DFT results

According to DFT (r2SCAN), Y3AuN (Pm-3m) has an electrons per atom (filled shells, Y 4d) of 1.9, a band centre from the Fermi level (filled shells, Y 4d) of -2.12 eV, an electrons per atom (filled shells, Au 5d) of 9.5, a band centre from the Fermi level (filled shells, Au 5d) of -4.33 eV, an electrons per atom (filled shells, N 2p) of 4.2 and a band centre from the Fermi level (filled shells, N 2p) of -3.87 eV.
At the DFT (r2SCAN) level, Ca2Au4ZnAl3 (P-4m2) shows an electrons per atom (filled shells, Au 5d) of 9.7, a band centre from the Fermi level (filled shells, Au 5d) of -5.39 eV, an electrons per atom (filled shells, Zn 3d) of 10, a band centre from the Fermi level (filled shells, Zn 3d) of -7.56 eV, an electrons per atom (filled shells, Al 3p) of 2.7 and a band centre from the Fermi level (filled shells, Al 3p) of -3.11 eV.
At the DFT (r2SCAN) level, LaMgCoAl2 (P4/mmm) shows an electrons per atom (filled shells, Al 3p) of 2.2 and a band centre from the Fermi level (filled shells, Al 3p) of -2.75 eV.
According to DFT (r2SCAN), Hf4InGe7 (I-4m2) has an electrons per atom (filled shells, Ge 4s) of 1.3, a band centre from the Fermi level (filled shells, Ge 4s) of -9.06 eV, an electrons per atom (filled shells, Ge 4p) of 2.7 and a band centre from the Fermi level (filled shells, Ge 4p) of -3.81 eV.
At the DFT (r2SCAN) level, La2PdCu3Al4 (P-4m2) shows an electrons per atom (filled shells, La 5d) of 2.2, a band centre from the Fermi level (filled shells, La 5d) of -2.16 eV, an electrons per atom (filled shells, La 4f) of 0.1, a band centre from the Fermi level (filled shells, La 4f) of -1.73 eV, an electrons per atom (filled shells, Pd 4d) of 9.3 and a band centre from the Fermi level (filled shells, Pd 4d) of -3.61 eV.
According to DFT (r2SCAN), DyCoIn5 (P4/mmm) has an electrons per atom (filled shells, In 5p) of 2.0 and a band centre from the Fermi level (filled shells, In 5p) of -3.43 eV.
According to DFT (r2SCAN), Au5In2Ge (P1) has an electrons per atom (filled shells, Au 5d) of 9.7, a band centre from the Fermi level (filled shells, Au 5d) of -4.68 eV, an electrons per atom (filled shells, In 5s) of 1.4, a band centre from the Fermi level (filled shells, In 5s) of -5.31 eV, an electrons per atom (filled shells, In 5p) of 2.0 and a band centre from the Fermi level (filled shells, In 5p) of -3.96 eV.
At the DFT (r2SCAN) level, LuAgW2O8 (C2/m) shows an electrons per atom (filled shells, Ag 4d) of 9.9, a band centre from the valence band top (filled shells, Ag 4d) of -1.12 eV, an electrons per atom (filled shells, Lu 5d) of 1.1, a band centre from the valence band top (filled shells, Lu 5d) of -3.81 eV, an electrons per atom (filled shells, Lu 4f) of 14 and a band centre from the valence band top (filled shells, Lu 4f) of -2.35 eV.